Simulation summary

tetragonal copper dialuminide (space group I4/mcm), C16-type, [110] tensile loading, transverse and shear stresses relaxed | r2SCAN (remark: past the first instability in r2SCAN) | true tensile stress at 5% strain 6.51 GPa | true tensile stress at 7.5% strain 9.36 GPa | true tensile stress at 10% strain 12.1 GPa | true tensile stress at 12.5% strain 13.7 GPa
molybdenum (space group Im-3m), ordered alloy with Os substituting for 1 of 16 Mo atoms, uncharged Mo15Os ordered cell, symmetry Pm-3m, pulled along [100] under uniaxial stress | r2SCAN | true tensile stress at 1% strain 3.72 GPa | true tensile stress at 2.5% strain 9.08 GPa | true tensile stress at 5% strain 17.0 GPa | true tensile stress at 7.5% strain 23.0 GPa | true tensile stress at 10% strain 27.1 GPa | true tensile stress at 11.2% strain 28.1 GPa
cubic gallium antimonide (space group F-43m), [111] tensile deformation with full transverse and shear relaxation | PBEsol (remark: past the first instability in r2SCAN) | true tensile stress at 15% strain 9.62 GPa | true tensile stress at 17.5% strain 9.87 GPa | true tensile stress at 20% strain 9.59 GPa
hexagonal cadmium sulfide (space group P6_3mc), wurtzite phase, under uniaxial tensile stress in the [2-1-10] direction | r2SCAN | true tensile stress at 20% strain 6.03 GPa | true tensile stress at 20.6% strain 5.98 GPa | true tensile stress at 21.2% strain 5.64 GPa